Computed values

r2SCAN meta-GGA gives RbPaO3 (R-3m) an energy of formation of -3.15 eV per atom.
r2SCAN meta-GGA gives Rh3In2Ge5 (I4/mmm) a net moment of 0.00 μB per atom.
r2SCAN meta-GGA predicts that gamma-SnF2 (P41212) has a density-of-states mass of the electrons of 1.36 mₑ, an electron mass in the lightest direction of 0.62 mₑ, an electron mass in the heaviest direction of 0.83 mₑ, an electrons' distance to the next band at their edge of 0.00 eV, a density-of-states mass of the holes of 1.77 mₑ and a hole mass in the lightest direction of 1.74 mₑ.
HSE06 hybrid DFT predicts that TiSiSe (P4/nmm) has a calculated band gap of 0.00 eV.
r2SCAN meta-GGA predicts that RbLuO2 (R-3m) has an energy of formation of -2.94 eV per atom.
GGA-PBE gives the (111) AcRu2B2 surface (Fddd) a work function of 2.71 eV.
r2SCAN meta-GGA predicts that CaPd3 (R-3m) has a volume of 18.3 Å³ per atom.
r2SCAN+rVV10 predicts that the (111) La3Al surface (Pm-3m) has a work function of 3.13 eV.